First-principles data

compound  symmetry  case  theory  result
rhombohedral Sc2MgGeO6  R3, No. 146  -  r2SCAN+D3(BJ)-ATM  theoretical lowest direct band-gap energy E_dir 5.146 eV
orthorhombic TaCs3S2Se2  Fmm2, No. 42  -1% (001) biaxial strain  HSE  theoretical lowest direct band-gap energy E_dir 3.422 eV; E_strain 0.833 meV atom⁻¹; ⟨σ_∥⟩ (tension positive) -0.341 GPa